Simulation summary

Within a collision-limit estimate on ωB97M(2)//PBE0-D3(BJ), the gas-phase reaction SbH2 → SbH + H (remark: not checked against measurements) is found to have a common logarithm of an upper bound on the high-pressure-limit rate constant in s⁻¹ at 200 °C of -13.2, a common logarithm of an upper bound on the high-pressure-limit rate constant in s⁻¹ at 300 °C of -8.2 and a common logarithm of an upper bound on the high-pressure-limit rate constant in s⁻¹ at 400 °C of -4.6.
the gas-phase reaction Pb(OH) → Pb + OH was studied in a collision-limit estimate on ωB97M(2)//PBE0-D3(BJ) (remark: not checked against measurements; spin-orbit coupling is treated only roughly), where its common logarithm of an upper bound on the high-pressure-limit rate constant in s⁻¹ at 200 °C equals -15.4, its common logarithm of an upper bound on the high-pressure-limit rate constant in s⁻¹ at 300 °C equals -10.1 and its common logarithm of an upper bound on the high-pressure-limit rate constant in s⁻¹ at 400 °C equals -6.5.
Within a collision-limit estimate on r2SCAN-D4//PBE0-D3(BJ), the gas-phase reaction [InH2Et]2 → 2 InH2Et (remark: not checked against measurements) is found to have a common logarithm of an upper bound on the high-pressure-limit rate constant in s⁻¹ at 200 °C of 7.4, a common logarithm of an upper bound on the high-pressure-limit rate constant in s⁻¹ at 300 °C of 9.6 and a common logarithm of an upper bound on the high-pressure-limit rate constant in s⁻¹ at 400 °C of 11.1.
the gas-phase reaction InCl2(NMe2) → InCl(NMe2) + Cl was studied in a collision-limit estimate on ωB97M-V//PBE0-D3(BJ) (remark: not checked against measurements), where its common logarithm of an upper bound on the high-pressure-limit rate constant in s⁻¹ at 200 °C equals -22.3, its common logarithm of an upper bound on the high-pressure-limit rate constant in s⁻¹ at 300 °C equals -15.2 and its common logarithm of an upper bound on the high-pressure-limit rate constant in s⁻¹ at 400 °C equals -10.2.
the gas-phase reaction Co(MeCp)(C2H4)2 → Co(C2H4)2 + MeCp was studied in a collision-limit estimate on ωB97M-V//PBE0-D3(BJ) (remark: not checked against measurements; unsure, as CCSD(T) disagrees; spin-contaminated), where its common logarithm of an upper bound on the high-pressure-limit rate constant in s⁻¹ at 200 °C equals -8.2, its common logarithm of an upper bound on the high-pressure-limit rate constant in s⁻¹ at 300 °C equals -3.1 and its common logarithm of an upper bound on the high-pressure-limit rate constant in s⁻¹ at 400 °C equals 0.5.
the gas-phase reaction WCl4 → WCl3 + Cl was studied in a collision-limit estimate on r2SCAN-D4//PBE0-D3(BJ) (remark: not checked against measurements), where its common logarithm of an upper bound on the high-pressure-limit rate constant in s⁻¹ at 200 °C equals -25.5, its common logarithm of an upper bound on the high-pressure-limit rate constant in s⁻¹ at 300 °C equals -18.1 and its common logarithm of an upper bound on the high-pressure-limit rate constant in s⁻¹ at 400 °C equals -12.8.
Within a collision-limit estimate on ωB97M(2)//PBE0-D3(BJ), the gas-phase reaction GaH2(hmds) → GaH2 + hmds (hmds: bis(trimethylsilyl)amido) (remark: not checked against measurements) is found to have a common logarithm of an upper bound on the high-pressure-limit rate constant in s⁻¹ at 200 °C of -26.4, a common logarithm of an upper bound on the high-pressure-limit rate constant in s⁻¹ at 300 °C of -18.5 and a common logarithm of an upper bound on the high-pressure-limit rate constant in s⁻¹ at 400 °C of -13.0.
Within a collision-limit estimate on ωB97M-V//PBE0-D3(BJ), the gas-phase reaction GeH3(OiPr) → GeH3 + OiPr (remark: not checked against measurements) is found to have a common logarithm of an upper bound on the high-pressure-limit rate constant in s⁻¹ at 200 °C of -21.5, a common logarithm of an upper bound on the high-pressure-limit rate constant in s⁻¹ at 300 °C of -14.5 and a common logarithm of an upper bound on the high-pressure-limit rate constant in s⁻¹ at 400 °C of -9.6.
the gas-phase reaction Y(nPr)3 → Y(nPr)2 + nPr was studied in a collision-limit estimate on ωB97M-V//PBE0-D3(BJ) (remark: not checked against measurements), where its common logarithm of an upper bound on the high-pressure-limit rate constant in s⁻¹ at 200 °C equals -10.9, its common logarithm of an upper bound on the high-pressure-limit rate constant in s⁻¹ at 300 °C equals -5.4 and its common logarithm of an upper bound on the high-pressure-limit rate constant in s⁻¹ at 400 °C equals -1.6.
Within a collision-limit estimate on PBE0-D3(BJ), the gas-phase reaction In(iPr-amd)3 → In(iPr-amd)2 + iPr-amd (iPr-amd: N,N'-diisopropylacetamidinato) (remark: not checked against measurements) is found to have a common logarithm of an upper bound on the high-pressure-limit rate constant in s⁻¹ at 200 °C of -14.3, a common logarithm of an upper bound on the high-pressure-limit rate constant in s⁻¹ at 300 °C of -7.9 and a common logarithm of an upper bound on the high-pressure-limit rate constant in s⁻¹ at 400 °C of -3.5.
Within a collision-limit estimate on CCSD(T)//PBE0-D3(BJ), the gas-phase reaction Hf(nPr)4 → Hf(nPr)3 + nPr (remark: not checked against measurements) is found to have a common logarithm of an upper bound on the high-pressure-limit rate constant in s⁻¹ at 200 °C of -15.3, a common logarithm of an upper bound on the high-pressure-limit rate constant in s⁻¹ at 300 °C of -9.0 and a common logarithm of an upper bound on the high-pressure-limit rate constant in s⁻¹ at 400 °C of -4.6.
Within a collision-limit estimate on ωB97M(2)//PBE0-D3(BJ), the gas-phase reaction InBr3(NH3) → InBr3 + NH3 (remark: not checked against measurements) is found to have a common logarithm of an upper bound on the high-pressure-limit rate constant in s⁻¹ at 200 °C of 4.5, a common logarithm of an upper bound on the high-pressure-limit rate constant in s⁻¹ at 300 °C of 6.7 and a common logarithm of an upper bound on the high-pressure-limit rate constant in s⁻¹ at 400 °C of 8.2.
Within a collision-limit estimate on ωB97M(2)//PBE0-D3(BJ), the gas-phase reaction InH2(NEtMe) → InH2 + NEtMe (remark: not checked against measurements) is found to have a common logarithm of an upper bound on the high-pressure-limit rate constant in s⁻¹ at 200 °C of -11.2, a common logarithm of an upper bound on the high-pressure-limit rate constant in s⁻¹ at 300 °C of -6.0 and a common logarithm of an upper bound on the high-pressure-limit rate constant in s⁻¹ at 400 °C of -2.4.
Within a collision-limit estimate on PBE0-D3(BJ), the gas-phase reaction [GaCl2(OtBu)]2 → 2 GaCl2(OtBu) (remark: not checked against measurements) is found to have a common logarithm of an upper bound on the high-pressure-limit rate constant in s⁻¹ at 200 °C of -5.5, a common logarithm of an upper bound on the high-pressure-limit rate constant in s⁻¹ at 300 °C of -0.9 and a common logarithm of an upper bound on the high-pressure-limit rate constant in s⁻¹ at 400 °C of 2.3.
the gas-phase reaction LaCl3(C2H4) → LaCl3 + C2H4 was studied in a collision-limit estimate on r2SCAN-D4//PBE0-D3(BJ) (remark: not checked against measurements), where its common logarithm of an upper bound on the high-pressure-limit rate constant in s⁻¹ at 200 °C equals 9.5, its common logarithm of an upper bound on the high-pressure-limit rate constant in s⁻¹ at 300 °C equals 10.7 and its common logarithm of an upper bound on the high-pressure-limit rate constant in s⁻¹ at 400 °C equals 11.5.
the gas-phase reaction Rh(EtCp)(C2H4)2 → Rh(C2H4)2 + EtCp was studied in a collision-limit estimate on r2SCAN-D4//PBE0-D3(BJ) (remark: not checked against measurements), where its common logarithm of an upper bound on the high-pressure-limit rate constant in s⁻¹ at 200 °C equals -15.7, its common logarithm of an upper bound on the high-pressure-limit rate constant in s⁻¹ at 300 °C equals -9.3 and its common logarithm of an upper bound on the high-pressure-limit rate constant in s⁻¹ at 400 °C equals -4.9.
the gas-phase reaction Ca(acac)2 → Ca(acac) + acac (acac: acetylacetonato) was studied in a collision-limit estimate on ωB97M(2)//PBE0-D3(BJ) (remark: not checked against measurements), where its common logarithm of an upper bound on the high-pressure-limit rate constant in s⁻¹ at 200 °C equals -35.5, its common logarithm of an upper bound on the high-pressure-limit rate constant in s⁻¹ at 300 °C equals -25.7 and its common logarithm of an upper bound on the high-pressure-limit rate constant in s⁻¹ at 400 °C equals -18.8.
the gas-phase reaction GeCl3(NH2) → GeCl3 + NH2 was studied in a collision-limit estimate on CCSD(T)//PBE0-D3(BJ) (remark: not checked against measurements), where its common logarithm of an upper bound on the high-pressure-limit rate constant in s⁻¹ at 200 °C equals -21.2, its common logarithm of an upper bound on the high-pressure-limit rate constant in s⁻¹ at 300 °C equals -14.4 and its common logarithm of an upper bound on the high-pressure-limit rate constant in s⁻¹ at 400 °C equals -9.6.
the gas-phase reaction [AlMe2(OEt)]2 → 2 AlMe2(OEt) was studied in a collision-limit estimate on r2SCAN-D4//PBE0-D3(BJ) (remark: not checked against measurements), where its common logarithm of an upper bound on the high-pressure-limit rate constant in s⁻¹ at 200 °C equals -6.3, its common logarithm of an upper bound on the high-pressure-limit rate constant in s⁻¹ at 300 °C equals -1.5 and its common logarithm of an upper bound on the high-pressure-limit rate constant in s⁻¹ at 400 °C equals 1.8.
the gas-phase reaction GaMe2I → GaMeI + Me was studied in a collision-limit estimate on PBE0-D3(BJ) (remark: not checked against measurements), where its common logarithm of an upper bound on the high-pressure-limit rate constant in s⁻¹ at 200 °C equals -14.4, its common logarithm of an upper bound on the high-pressure-limit rate constant in s⁻¹ at 300 °C equals -8.7 and its common logarithm of an upper bound on the high-pressure-limit rate constant in s⁻¹ at 400 °C equals -4.6.
Within a collision-limit estimate on ωB97M(2)//PBE0-D3(BJ), the gas-phase reaction SiF3(Me-amd) → SiF3 + Me-amd (Me-amd: N,N'-dimethylacetamidinato) (remark: not checked against measurements) is found to have a common logarithm of an upper bound on the high-pressure-limit rate constant in s⁻¹ at 200 °C of -31.1, a common logarithm of an upper bound on the high-pressure-limit rate constant in s⁻¹ at 300 °C of -22.2 and a common logarithm of an upper bound on the high-pressure-limit rate constant in s⁻¹ at 400 °C of -15.9.
Within a collision-limit estimate on CCSD(T)//PBE0-D3(BJ), the gas-phase reaction PbEt2 → PbEt + Et (remark: not checked against measurements) is found to have a common logarithm of an upper bound on the high-pressure-limit rate constant in s⁻¹ at 200 °C of 1.3, a common logarithm of an upper bound on the high-pressure-limit rate constant in s⁻¹ at 300 °C of 4.5 and a common logarithm of an upper bound on the high-pressure-limit rate constant in s⁻¹ at 400 °C of 6.8.
the gas-phase reaction Zn(NMe2)2 → Zn(NMe2) + NMe2 was studied in a collision-limit estimate on CCSD(T)//PBE0-D3(BJ) (remark: not checked against measurements), where its common logarithm of an upper bound on the high-pressure-limit rate constant in s⁻¹ at 200 °C equals -14.0, its common logarithm of an upper bound on the high-pressure-limit rate constant in s⁻¹ at 300 °C equals -8.0 and its common logarithm of an upper bound on the high-pressure-limit rate constant in s⁻¹ at 400 °C equals -3.8.
the gas-phase reaction HfMe → Hf + Me was studied in a collision-limit estimate on r2SCAN-D4//PBE0-D3(BJ) (remark: not checked against measurements; spin-orbit coupling is treated only roughly), where its common logarithm of an upper bound on the high-pressure-limit rate constant in s⁻¹ at 200 °C equals -13.0, its common logarithm of an upper bound on the high-pressure-limit rate constant in s⁻¹ at 300 °C equals -8.0 and its common logarithm of an upper bound on the high-pressure-limit rate constant in s⁻¹ at 400 °C equals -4.5.
the gas-phase reaction RhBr → Rh + Br was studied in a collision-limit estimate on ωB97M-V//PBE0-D3(BJ) (remark: not checked against measurements; unsure, as CCSD(T) disagrees; spin-orbit coupling is treated only roughly; spin-contaminated; a ground state's spin is unsure), where its common logarithm of an upper bound on the high-pressure-limit rate constant in s⁻¹ at 200 °C equals -19.5, its common logarithm of an upper bound on the high-pressure-limit rate constant in s⁻¹ at 300 °C equals -13.6 and its common logarithm of an upper bound on the high-pressure-limit rate constant in s⁻¹ at 400 °C equals -9.4.
Within a collision-limit estimate on r2SCAN-D4//PBE0-D3(BJ), the gas-phase reaction Mo(iPrCp)2H2 → Mo(iPrCp)H2 + iPrCp (remark: not checked against measurements; a ground state's spin is unsure) is found to have a common logarithm of an upper bound on the high-pressure-limit rate constant in s⁻¹ at 200 °C of -27.5, a common logarithm of an upper bound on the high-pressure-limit rate constant in s⁻¹ at 300 °C of -18.5 and a common logarithm of an upper bound on the high-pressure-limit rate constant in s⁻¹ at 400 °C of -12.2.
the gas-phase reaction TiCl2(OiPr)2 → TiCl(OiPr)2 + Cl was studied in a collision-limit estimate on ωB97M-V//PBE0-D3(BJ) (remark: not checked against measurements), where its common logarithm of an upper bound on the high-pressure-limit rate constant in s⁻¹ at 200 °C equals -25.8, its common logarithm of an upper bound on the high-pressure-limit rate constant in s⁻¹ at 300 °C equals -18.2 and its common logarithm of an upper bound on the high-pressure-limit rate constant in s⁻¹ at 400 °C equals -12.9.
Within a collision-limit estimate on ωB97M-V//PBE0-D3(BJ), the gas-phase reaction Zr(NHtBu)4 → Zr(NHtBu)3 + NHtBu (remark: not checked against measurements) is found to have a common logarithm of an upper bound on the high-pressure-limit rate constant in s⁻¹ at 200 °C of -23.2, a common logarithm of an upper bound on the high-pressure-limit rate constant in s⁻¹ at 300 °C of -15.5 and a common logarithm of an upper bound on the high-pressure-limit rate constant in s⁻¹ at 400 °C of -10.1.
Within a collision-limit estimate on PBE0-D3(BJ), the gas-phase reaction LaCp2(NHtBu) → LaCp2 + NHtBu (remark: not checked against measurements) is found to have a common logarithm of an upper bound on the high-pressure-limit rate constant in s⁻¹ at 200 °C of -19.7, a common logarithm of an upper bound on the high-pressure-limit rate constant in s⁻¹ at 300 °C of -12.9 and a common logarithm of an upper bound on the high-pressure-limit rate constant in s⁻¹ at 400 °C of -8.1.
Within a collision-limit estimate on ωB97M(2)//PBE0-D3(BJ), the gas-phase reaction PH2(iBu) → PH2 + iBu (remark: not checked against measurements) is found to have a common logarithm of an upper bound on the high-pressure-limit rate constant in s⁻¹ at 200 °C of -13.9, a common logarithm of an upper bound on the high-pressure-limit rate constant in s⁻¹ at 300 °C of -8.1 and a common logarithm of an upper bound on the high-pressure-limit rate constant in s⁻¹ at 400 °C of -4.1.
the gas-phase reaction InCl2(acac) → InCl(acac) + Cl (acac: acetylacetonato) was studied in a collision-limit estimate on CCSD(T)//PBE0-D3(BJ) (remark: not checked against measurements), where its common logarithm of an upper bound on the high-pressure-limit rate constant in s⁻¹ at 200 °C equals -25.0, its common logarithm of an upper bound on the high-pressure-limit rate constant in s⁻¹ at 300 °C equals -17.6 and its common logarithm of an upper bound on the high-pressure-limit rate constant in s⁻¹ at 400 °C equals -12.4.
Within a collision-limit estimate on ωB97M(2)//PBE0-D3(BJ), the gas-phase reaction SiF3(OtBu) → SiF3 + OtBu (remark: not checked against measurements) is found to have a common logarithm of an upper bound on the high-pressure-limit rate constant in s⁻¹ at 200 °C of -39.5, a common logarithm of an upper bound on the high-pressure-limit rate constant in s⁻¹ at 300 °C of -29.2 and a common logarithm of an upper bound on the high-pressure-limit rate constant in s⁻¹ at 400 °C of -22.0.